DFT-LDA gives Zr2CN (Fd-3m, cubic) (remark: doubtful: it includes the strain energy of another functional's geometry) a ΔE_f of -1.59 eV/atom. LAK gives TaNb2VO10 (Pm, monoclinic) (remark: doubtful: it includes the strain energy of another functional's geometry) a ΔE_f of -2.89 eV/atom. GGA-PBEsol gives NbWV2Ge8 (Pmmm) a ΔE_f of -0.23 eV/atom. GGA-PBEsol gives CdZn3Sn2O8 (Imm2, orthorhombic) a ΔE_f of -1.54 eV/atom. GGA-PBEsol gives a free-standing 2D crystal of SnPtS4 a ΔE_f of -0.45 eV/atom. GGA-PBE predicts that Pt4PbBi2Sb (Pmm2, orthorhombic) has a ΔE_f of -0.30 eV/atom. DFT-LDA gives AgYSTe (R3m, rhombohedral) (remark: doubtful: it includes the strain energy of another functional's geometry) a ΔE_f of -1.10 eV/atom. GGA-PBE predicts that MgSiO3 (magnesium metasilicate) (R32, rhombohedral) (remark: doubtful: it includes the strain energy of another functional's geometry) has a ΔE_f of -2.59 eV/atom. As measured, MgSiO3 (phase not stated) has a formation enthalpy of -369.89 kcal/mol (298.15 K).